Calculated properties

Crystal, Symmetry, Case, Theory, Defect formation energy [eV]
Ba₈ZnGa₂, P1̄, "neutral Hᵢ, 33-atom supercell, referenced to the pure elements", PET-MAD-S 1.6 (machine-learned potential), -0.80
FeRhS4, P21/c, "neutral S vacancy (next to 2 Fe, 1 Rh and 1 S), 24-atom cell, from the pure elements", PBEsol, 1.90